We ran BEEF-vdW on Y5Th3O13 (R-3) (remark: the magnetic order is undecided) and found that its net magnetization is 0.0 μ_B/atom.
When BaSF (Cmce) is calculated with r²SCAN, the theoretical density is 4.38 g/cm3, the E_compound − E_competing phases is 24 meV atom⁻¹ and the cohesive energy (E_coh) is 4.86 eV per atom.